Calculated properties

At the DFT-r2SCAN level, NiGdGe3 [Cmmm] shows a bulk modulus B_0 of 105 GPa.
According to DFT-r2SCAN, Pb3Sr5 [I4/mcm] has a bulk modulus B_0 of 27 GPa.
At the DFT-r2SCAN level, Sn3InSc2 [I4_1/amd] shows a bulk modulus B_0 of 70 GPa.
According to r2SCAN+rVV10, RuSr2N2 [I4/mmm] has a bulk modulus B_0 of 77 GPa.
According to DFT-r2SCAN, NiCuAl [Cmcm] has a bulk modulus B_0 of 170 GPa.
At the DFT-r2SCAN level, Ga2Mn [P-1] shows a bulk modulus B_0 of 73 GPa.
According to DFT-r2SCAN, Cu6La2Sr [P6/mmm] has a bulk modulus B_0 of 62 GPa.
According to r2SCAN+U, Mo3Fe2AgO12 [P-1] has a bulk modulus B_0 of 51 GPa.
According to DFT-r2SCAN, ReSi (rhenium monosilicide) [P4/nmm] has a bulk modulus B_0 of 281 GPa.
According to DFT-r2SCAN, Zr2CN [P4/mmm] has a bulk modulus B_0 of 249 GPa.
At the DFT-r2SCAN level, TiCuNaS3 [Pnma] shows a bulk modulus B_0 of 47 GPa.
At the DFT-r2SCAN level, AuMg2Ca [Cmcm] shows a bulk modulus B_0 of 47 GPa.